| crystal | case | functional | remark | result |
|---|---|---|---|---|
| clean m-ZrO2(-111) | C atom (bonded to 3 H and N, and to Zr of the surface) of intact adsorbed HfCp(NMe2)3, surface coverage 0.75 nm⁻² | r2SCAN+rVV10 | - | minimum bond distance r_min(C–H) 1.09 Å; longest C–H bond 1.11 Å; r(C-N) 1.46 Å; bond length between adsorbate C and surface Zr 2.87 Å; height h above the top non-H atom of the adsorbate-free slab 1.2 Å |
| two-atom system of uncharged B and Mg in free space | lowest-energy state found, with respect to the isolated atoms | scalar-relativistic Hartree-Fock | not checked against measurements | potential energy of interaction with the atoms 2.2 Å apart -0.342 eV |